Computed values

Calculations on monoclinic La₃YAu₄Si₄ (C2/m) with hybrid DFT (HSE06) yield a calculated band gap of 0.00 eV. Calculations on cubic TiNb₄Mo (F4̄3m) with PET-OMat-S (machine-learned potential) yield an energy of formation of 0.29 eV per atom.